compound & space group & case & functional & remark & result & expt. \\
\hline
cubic TaC & - & -3.6% biaxial strain in the (111) plane & MS-B86bl & - & density of states within about 0.2 eV of the Fermi level 0.288 states/eV per atom; mean Fermi velocity 10.13 10⁵ m/s; energy relative to the unstrained cell 63.04 meV/atom; mean in-plane stress, positive in tension -26.39 GPa & - \\
Al1 B2 Ga5 N8 & P3m1, No. 156 & at 3 GPa & GGA-PBEsol & - & hole mass (harmonic mean over directions) 0.654 m_e & - \\
anti-CdI2-type Ti2O & P-3m1 & -0.5% uniaxial strain along [0001] & r²SCAN & - & lattice constant a 2.961 Å; lattice constant c 4.796 Å; density 5.096 g/cm³; mean distance to the nearest neighbour 2.142 Å; shortest distance from O to its first shell of neighbours 2.142 Å; longest distance from O to its first shell of neighbours 2.142 Å & unstrained Ti2O (anti-CdI2 type, P-3m1): a = 2.96 Å (298 K); unstrained Ti2O (hexagonal, P-3m1): density 5 g/cm³ (X-ray density) \\
Cs1 H2 O8 P2 Sc1 & P2_1/c, No. 14 & +1.5% uniaxial strain along [100] & r²SCAN & doubtful & mean electron effective mass 8.19 electron masses & - \\
Al8 Fe4 Zr1 & I4/mmm, No. 139 & at 5 GPa & PBEsol+DMFT & - & largest lasting moment of a d shell in the paramagnet 0.887 μB; largest instantaneous moment of a d shell 1.856 μB; mass enhancement of the quasiparticles 2.386 & - \\
Zr3Ni4 & I4/mmm & - & GGA-PBEsol & - & theoretical band gap 0.0 eV & - \\
Ir1 Mo1 O6 Ru1 & P3m1, No. 156 & - & HSE & - & theoretical band gap 0.0 eV & - \\
CuAg3Cd2Ge2S2Te6 & P1 & at 4 GPa & GGA-PBEsol & doubtful: this method may have relaxed the cell to another structure than the given one & hole mass (harmonic mean over directions) 0.232 m_e & - \\
In1 O1 P1 & C2/m, No. 12 & - & DFT-LDA & doubtful & hole mass (harmonic mean over directions) 0.565 m_e & - \\
Al10 Co3 Ni1 Ti2 & Amm2, No. 38 & -0.8% uniaxial strain along [010] & r²SCAN & - & lattice constant a 5.495 Å; lattice constant b 5.450 Å; lattice constant c 14.39 Å; density 4.631 g/cm³; mean distance to the nearest neighbour 2.468 Å; shortest distance from Al to its first shell of neighbours 2.381 Å & - \\
Au5 Mo3 & Pmm2, No. 25 & - & GGA-PBEsol & - & density of states within about 0.2 eV of the Fermi level 0.519 states/eV per atom & - \\
SnPbAs2 & R3m & +2.4% shear strain between [11-20] and [1-100] & DFT-LDA & - & density of states within about 0.2 eV of the Fermi level 0.467 states/eV per atom; mean Fermi velocity 7.760 10⁵ m/s & - \\